NiFeB₂ in P2₁/m, -0.75% uniaxial strain along [100] by PBEsol -> longest distance from Fe to its first shell of neighbours 2.125 Å, mean transverse strain 0.265 %
FeCo9 in Amm2, -2% uniaxial strain along [010] by PBE -> longest distance from Fe to its first shell of neighbours 2.531 Å, mean transverse strain 0.646 %
NiCoFe₂B₄ in Pm, +2% biaxial strain in the (001) plane by PBE -> longest distance from Fe to its first shell of neighbours 2.202 Å, strain normal to the (001) plane -2.495 %
Ni₃Co₃Fe₂ in Pmmm, +1.2% uniaxial strain along [100] by PBE -> longest distance from Fe to its first shell of neighbours 2.519 Å, mean transverse strain -0.454 %
FeCo3 in Pmmm, -1% uniaxial strain along [010] by PBEsol -> longest distance from Fe to its first shell of neighbours 2.478 Å, mean transverse strain 0.400 %
FeCo in Cm, +1.6% uniaxial strain along [100] by PBEsol -> longest distance from Fe to its first shell of neighbours 2.440 Å, mean transverse strain -0.557 %
Fe₂LiNaF₆ in Amm2, -2% uniaxial strain along [001] by PBEsol -> longest distance from Fe to its first shell of neighbours 2.071 Å, mean transverse strain 0.691 %
NiPtFeMn in Pmmm, -1% biaxial strain in the (100) plane by PBEsol (remark: not the ground state) -> longest distance from Fe to its first shell of neighbours 2.582 Å, strain normal to the (100) plane 1.105 %
Co₃Pd₃FeMn in P2/m, +4.5% biaxial strain in the (010) plane by PBEsol -> longest distance from Fe to its first shell of neighbours 2.743 Å, strain normal to the (010) plane -6.029 %
Mn2FePtNi4 in Pmm2, +1.5% biaxial strain in the (010) plane by PBEsol -> longest distance from Fe to its first shell of neighbours 2.625 Å, strain normal to the (010) plane -1.781 %
FeSbAs in Pmn2₁, -1% biaxial strain in the (001) plane by PBE -> longest distance from Fe to its first shell of neighbours 2.570 Å, strain normal to the (001) plane 0.344 %
NiPdPtFe in Pmmm, +0.75% biaxial strain in the (010) plane by PBEsol -> longest distance from Fe to its first shell of neighbours 2.683 Å, strain normal to the (010) plane -0.862 %
FeCoNi in P2/m, -1.6% uniaxial strain along [001] by PBE -> longest distance from Fe to its first shell of neighbours 2.552 Å, mean transverse strain 0.391 %
Fe4Ni in C2/m, +1.5% biaxial strain in the (100) plane by PBE -> longest distance from Fe to its first shell of neighbours 2.619 Å, strain normal to the (100) plane -1.434 %
FeTeSe in Pmn2₁, -0.75% uniaxial strain along [010] by PBEsol -> longest distance from Fe to its first shell of neighbours 2.477 Å, mean transverse strain 0.185 %
Fe₃MnB₄ in Pm, +1% biaxial strain in the (001) plane by PBEsol -> longest distance from Fe to its first shell of neighbours 2.185 Å, strain normal to the (001) plane -1.120 %
Fe₂SrP₄O₁₄ in P-1, +3% biaxial strain in the (001) plane by PBEsol (remark: not the ground state) -> longest distance from Fe to its first shell of neighbours 2.153 Å, strain normal to the (001) plane -2.390 %
iron(III) tantalate in F222, -1.6% uniaxial strain along [100] by PBEsol -> longest distance from Fe to its first shell of neighbours 2.118 Å, mean transverse strain 0.625 %
CoFeB in Ima2, +1.5% biaxial strain in the (001) plane by PBEsol -> longest distance from Fe to its first shell of neighbours 2.679 Å, strain normal to the (001) plane -1.194 %
Au₃Co₃Fe₂ in Pmmm, at 8 GPa by PBE -> longest distance from Fe to its first shell of neighbours 2.757 Å, change in volume -4.219 %
MnFeCo2Ni4 in Pmm2, +0.5% biaxial strain in the (010) plane by PBE -> longest distance from Fe to its first shell of neighbours 2.515 Å, strain normal to the (010) plane -0.610 %
copper iron tin sulfide in Fmm2, +1.5% biaxial strain in the (001) plane by PBE -> longest distance from Fe to its first shell of neighbours 2.300 Å, strain normal to the (001) plane -1.882 %
marcasite-type iron diphosphide, +3% biaxial strain in the (001) plane by PBEsol -> longest distance from Fe to its first shell of neighbours 2.284 Å, strain normal to the (001) plane -1.230 %
NiPtCoFe in Pmm2, +1.6% uniaxial strain along [010] by PBEsol -> longest distance from Fe to its first shell of neighbours 2.598 Å, mean transverse strain -0.608 %
CoFe₇ in Immm, +1% biaxial strain in the (001) plane by PBEsol -> longest distance from Fe to its first shell of neighbours 2.444 Å, strain normal to the (001) plane -0.767 %
beta-iron monoboride, -1.5% biaxial strain in the (001) plane by PBE -> longest distance from Fe to its first shell of neighbours 2.178 Å, strain normal to the (001) plane 1.252 %
Ni₂PdCoFe₄ in Amm2, +4.5% biaxial strain in the (001) plane by PBEsol -> longest distance from Fe to its first shell of neighbours 2.753 Å, strain normal to the (001) plane -3.486 %
Co₃Fe₅ in Cmmm, +1.5% biaxial strain in the (001) plane by PBE -> longest distance from Fe to its first shell of neighbours 2.502 Å, strain normal to the (001) plane -1.051 %
NiPt₂Fe in Cmmm, -1% biaxial strain in the (001) plane by PBEsol -> longest distance from Fe to its first shell of neighbours 2.721 Å, strain normal to the (001) plane 0.905 %
PdPtFeCr in Pmm2 by PBEsol -> longest distance from Fe to its first shell of neighbours 2.698 Å
FePt₂CuO₄ in C2/m, +3% biaxial strain in the (010) plane by PBE -> longest distance from Fe to its first shell of neighbours 1.991 Å, strain normal to the (010) plane -1.987 %
MnFe2Ni3 in P2/m, +2% biaxial strain in the (001) plane by PBE -> longest distance from Fe to its first shell of neighbours 2.642 Å, strain normal to the (001) plane -1.178 %